First-principles data

At the PBEsol ΔSCF on r2SCAN geometries level, the S_O–F_i complex in monoclinic HfO2 (charge +1, on the O site with 3 Hf at 2.04 to 2.14 Å, atom: Hf with 6 O at 2.07 to 2.23 Å, 1 F at 2.16 Å and 1 S at 2.93 Å, 2.2 Å from the defect) (remark: such values missed their lab check, which had only other elements; the frozen core may make Hf's shifts 10 to 20% too large) shows a binding-energy shift of the Hf 4f photoemission peak from its position in the defect-free material of 0.36 eV.
According to r2SCAN ΔSCF on HSE06 geometries, a Hf atom (bonded to 5 O at 2.04 to 2.17 Å and 1 Si at 2.79 Å; 2.1 Å from the defect's centre; 1.2 Å into the monoclinic HfO2 from the interface) at an O vacancy (charge 0; 0.5 Å into the monoclinic HfO2 from the interface) in a stack of (001)-oriented monoclinic HfO2 on amorphous SiO2 (remark: atoms' shifts narrowly missed their lab check; one small model of the interface; the frozen core made Hf's shifts 21% too large in test molecules) has a Hf 4f chemical shift relative to the same atom in the absence of the defect of -0.44 eV.